{"compound": "V_O near the Si₂N₂O/Si(001) interface", "system": "0.3 Å into the amorphous Si2N2O from interface 1, at a site bonded to 2 Si", "method": "HSE06 hybrid DFT", "remark": "one site in one model", "net spin moment (charge state +2) [μB]": 0.00, "shortest distance across the vacancy, Si-Si (charge state +2) [Å]": 2.87}